Computed values

| formula | space group | system | method | result |
|---|---|---|---|---|
| SrPd2SiP | I4mm | - | hybrid DFT (HSE06) | density of states within about 0.2 eV of the Fermi energy 0.332 states/eV per atom; G_H 46.93 GPa; Young's modulus (Voigt–Reuss–Hill average) 123.3 GPa; elastic stiffness coefficient c11 172.7 GPa; elastic stiffness coefficient c12 51.91 GPa; elastic stiffness coefficient c13 94.80 GPa |
| Co2NiGe2 | R3m | at 8 gigapascals | AM05 | density of states within about 0.2 eV of the Fermi energy 0.485 states/eV per atom |